| Compound | Symmetry | System | Method | Remark | Effective mass of electrons [mₑ] |
|---|---|---|---|---|---|
| Zn4SiGeSe8 | I-4 | - | r²SCAN | - | 0.41 |
| ZrSn2S6 | P-31m | isolated sheet, layer count 2 | rVV10 | - | 0.42 |
| Hf4SnS10 | C2/m | sheet, 1 layer | rev-vdW-DF2 | - | 0.41 |
| Cs5CuAs2 | R-3m | - | r2SCAN+D3(BJ)-ATM | - | 0.44 |
| Cs2I3BrF2 | I4mm | - | PBEsol | - | 0.36 |
| LuSbO4 | P4/nbm | - | WC | - | 0.31 |
| Y2VAsO8 | I-4 | - | HSE06 | doubtful | 3.50 |
| BaSrPBr | R3m | - | PBEsol | - | 0.46 |
| GaAlS3 | Cmc2_1 | isolated sheet, layer count 2 | r2SCAN+D3(BJ) | - | 0.35 |
| Tl2ZrBr6 | R-3 | - | r2SCAN+rVV10 | - | 1.54 |
| KNaZnSe2 | C2/c | - | r²SCAN | - | 0.24 |
| H2MgHgO2F2 | Pm | - | r²SCAN | - | 0.46 |
| Rb4KF5 | I4/m | - | HSE06 | - | 0.49 |
| Na3AgAu2C6 | C2/m | - | HSEsol | - | 0.29 |
| CsRbK4Br6 | C2/m | - | LDA | - | 0.36 |
| Ca2NbN3 | C2/c | - | LDA | - | 0.47 |